Calculated properties

SevenNet-l3i5 (machine-learned potential) gives PdPt3Ga8 in Pm-3m a cell volume per atom of 18.1 Å^3/atom.
r²SCAN predicts that Sc₃Mn₂Ag in P4/mmm, No. 123 (remark: doubtful: it relaxed to a cell whose proportions differ from the given one's by over 8%) has a cell volume per atom of 19.5 Å^3/atom.